Computed values

When EuHfO₃ (space group No. 140) is calculated with r2SCAN meta-GGA, the density is 9.27 g/cm³, the energy above competing phases is 14 meV/atom and the cohesive energy is 7.02 eV/atom.
We ran r2SCAN+rVV10 on LiLuTe₂ (space group No. 186) and found that its density is 6.60 g/cm³, its energy above competing phases is -44 meV/atom and its cohesive energy is 4.24 eV/atom.
When NiSi (B31 (MnP type), Pnma) is measured, the density is 5.86 g/cm³. We ran DFT (PBE) on CsCl-type NiSi and found that its density is 6.31 g/cm³, its cohesive energy is 4.93 eV/atom and its states at Fermi level is 0.29 per eV per atom.
We ran DFT (PBE) on CsZn₂AlS₄ (space group No. 46) and found that its density is 2.93 g/cm³, its energy above competing phases is 49 meV/atom and its cohesive energy is 3.36 eV/atom.
When PuSbTe (space group No. 129) is calculated with r2SCAN+rVV10, the density is 9.52 g/cm³, the energy above competing phases is -92 meV/atom, the cohesive energy is 4.14 eV/atom and the states at Fermi level is 0.17 per eV per atom.
When LuAgTe2 (trigonal, CuScS2 type, P3m1) is measured, the density is 8.06 g/cm³ (X-ray). When LuAgTe₂ (space group No. 164) is calculated with r2SCAN+rVV10, the density is 8.07 g/cm³, the energy above competing phases is 9 meV/atom and the cohesive energy is 4.16 eV/atom.
When SrMn2O3 (space group Immm) is calculated with r2SCAN+U, the density is 5.18 g/cm³ and the energy above competing phases is -3 meV/atom.
When μ-Ta₆Fe₇ is calculated with r2SCAN meta-GGA, the density is 13.21 g/cm³, the energy above competing phases is -9 meV/atom, the cohesive energy is 6.28 eV/atom and the states at Fermi level is 0.78 per eV per atom.
When Y₃Zr₂Si₃ (space group No. 193) is calculated with DFT (PBE), the density is 5.00 g/cm³, the energy above competing phases is 47 meV/atom, the cohesive energy is 5.56 eV/atom and the states at Fermi level is 0.96 per eV per atom.
We ran r2SCAN meta-GGA on Mg₃UN₄ (space group No. 139) and found that its density is 6.67 g/cm³, its energy above competing phases is -153 meV/atom and its cohesive energy is 5.03 eV/atom.
We ran DFT (PBE) on CsFeF₄ (space group No. 63) and found that its density is 3.49 g/cm³, its energy above competing phases is 18 meV/atom and its cohesive energy is 4.15 eV/atom.
When Cu₅Ta₂S₈ (space group No. 121) is calculated with r2SCAN+rVV10, the density is 4.98 g/cm³, the energy above competing phases is 44 meV/atom, the cohesive energy is 4.80 eV/atom and the states at Fermi level is 0.49 per eV per atom.
When Y₃Os₈B₆ (space group No. 69) is calculated with r2SCAN meta-GGA, the density is 13.35 g/cm³, the energy above competing phases is 60 meV/atom, the cohesive energy is 7.15 eV/atom and the states at Fermi level is 0.63 per eV per atom.
We ran r2SCAN+rVV10 on Tl2AgCuTe2 (space group Pmc21) and found that its density is 8.96 g/cm³, its energy above competing phases is 30 meV/atom and its cohesive energy is 3.04 eV/atom.
Experiment gives Ta3N5 (Cmcm) a density of 9.85 g/cm³. We ran DFT (PBE) on Ta₃N₅ (space group No. 63) and found that its density is 9.79 g/cm³, its energy above competing phases is -84 meV/atom and its cohesive energy is 7.39 eV/atom.
When La2Ga3Si (space group P6/mmm) is calculated with r2SCAN meta-GGA, the density is 6.16 g/cm³, the energy above competing phases is -9 meV/atom, the cohesive energy is 4.34 eV/atom and the states at Fermi level is 0.38 per eV per atom.
When Ca₂Mn₂CoSi₃ (space group No. 129) is calculated with r2SCAN meta-GGA, the density is 3.89 g/cm³, the energy above competing phases is 26 meV/atom, the cohesive energy is 4.17 eV/atom and the states at Fermi level is 0.31 per eV per atom.
We ran r2SCAN meta-GGA on NiInGaS4 (space group P3m1) and found that its density is 4.10 g/cm³, its energy above competing phases is 35 meV/atom and its cohesive energy is 3.78 eV/atom.
When Y2CI (space group P63/mmc) is calculated with r2SCAN meta-GGA, the density is 5.79 g/cm³, the energy above competing phases is -35 meV/atom, the cohesive energy is 5.21 eV/atom and the states at Fermi level is 0.57 per eV per atom.
We ran r2SCAN+rVV10 on WSeCl₃ (space group No. 12) and found that its density is 5.11 g/cm³, its energy above competing phases is -15 meV/atom and its cohesive energy is 3.99 eV/atom.
When K₂LaIO₆ (space group No. 225) is calculated with r2SCAN meta-GGA, the density is 4.79 g/cm³, the energy above competing phases is -58 meV/atom and the cohesive energy is 4.26 eV/atom.
We ran DFT (PBE) on Ag₃GdCl₆ (space group No. 148) and found that its density is 2.54 g/cm³, its energy above competing phases is 34 meV/atom and its cohesive energy is 3.17 eV/atom.
We ran optB86b-vdW on AgBiSBr₂ (space group No. 63) and found that its density is 6.52 g/cm³ and its energy above competing phases is -8 meV/atom.
We ran r2SCAN meta-GGA on MgMnAu2 (space group Fm-3m) and found that its density is 11.60 g/cm³, its energy above competing phases is 23 meV/atom, its cohesive energy is 3.40 eV/atom and its states at Fermi level is 0.35 per eV per atom.
Measurements on MoSi2 (I4/mmm) find a density of 6.24 g/cm³ (tetragonal, theoretical density). We ran r2SCAN meta-GGA on alpha-MoSi₂ and found that its density is 6.30 g/cm³, its cohesive energy is 5.46 eV/atom and its states at Fermi level is 0.07 per eV per atom.
We ran r2SCAN meta-GGA on CsNaCuS₃ (space group No. 5) and found that its density is 2.91 g/cm³ and its cohesive energy is 3.18 eV/atom.
When KTl₂PdCl₅ (space group No. 44) is calculated with r2SCAN+rVV10, the density is 4.80 g/cm³ and the cohesive energy is 3.11 eV/atom.
When cubic antiperovskite Ca₃SiO is calculated with r2SCAN+rVV10, the density is 2.66 g/cm³, the energy above competing phases is -29 meV/atom and the cohesive energy is 4.54 eV/atom.
Experimentally, LaAs (Fm-3m) has a cohesive energy of 1039 kJ/mol (heats of formation). We ran DFT (PBE) on NaCl-type LaAs and found that its density is 5.98 g/cm³, its energy above competing phases is -318 meV/atom, its cohesive energy is 5.17 eV/atom and its states at Fermi level is 0.064 per eV per atom.
When SrCuO2 (Cmcm) is measured, the density is 5.32 g/cm³ (single crystal, X-ray density). We ran r2SCAN meta-GGA on infinite-layer SrCuO₂ and found that its density is 5.78 g/cm³, its energy above competing phases is 9 meV/atom and its cohesive energy is 4.77 eV/atom.
When PbF₃ (space group No. 1) is calculated with r2SCAN+rVV10, the density is 8.01 g/cm³ and the cohesive energy is 3.77 eV/atom.
We ran r2SCAN meta-GGA on AgAs₂O₆ (space group No. 15) and found that its density is 5.91 g/cm³, its energy above competing phases is -30 meV/atom and its cohesive energy is 3.90 eV/atom.